DFT results

Within DFT-r2SCAN, P segregated at the fcc Rh Σ5 (310)[001] symmetric tilt GB (GB solute coverage = 1.09 atoms nm⁻²) (remark: this method missed its lab check) is found to have a strongest-binding-site segregation energy, relative to the most stable site in bulk Rh (negative if bound) of -1.80 eV.